Computed values

ZrNiSi [Pnma] by r²SCAN => crystal density 6.63 g/cm³, signed distance to the hull of all other phases (positive above) -36 meV/atom, atomization energy per atom 5.94 eV per atom, total DOS at the Fermi energy 0.16 per eV per atom
SrCuO2(O2) [P-1, #2] by r2SCAN+U => average volume per atom 13.3 Å^3/atom
HoPtAs [P63/mmc, #194] by r²SCAN => average volume per atom 19.8 Å^3/atom
Zr3GaC [Cmcm, #63] by r²SCAN => ΔE_f -0.78 eV per atom
MgNiP2O7 [C2, #5] by r2SCAN+U => ΔE_f -2.48 eV per atom
AgCdGaTe3 [I-42d, #122] by r²SCAN => magnetic moment per atom 0.00 Bohr magnetons per atom
Be2PbGeSb4 [I-4, #82] by r²SCAN => phonon mean free path at 50% cumulative lattice thermal conductivity at 300 K (BTE, r2SCAN) 278.5 nm, four-phonon contribution to the total scattering rate of heat-carrying phonons at 300 K (BTE, r2SCAN) 8.8 %
Sc2InS [R-3m, #166] by r2SCAN+rVV10 => width of the spectral range with hyperbolic behavior 0.00 eV, C* 10, CIELAB lightness 79, a* (redness/greenness) -1, b* value 10, minimum plasma frequency over polarization directions 3.12 eV
Mg7Pt2Au2 [I4/mmm] by r²SCAN => modulus of rigidity 32 GPa, modulus of elasticity in tension 85 GPa
Hf3GaO [Cmcm, #63] by PBEsol => crystal density 12.95 g/cm³, signed distance to the hull of all other phases (positive above) 14 meV/atom, total DOS at the Fermi energy 0.47 per eV per atom
Zr5Sn3P [P63/mcm, #193] by r²SCAN => magnetic moment per atom 0.00 Bohr magnetons per atom
zinc gallium oxide spinel by r2SCANh => magnetic moment per atom 0.00 Bohr magnetons per atom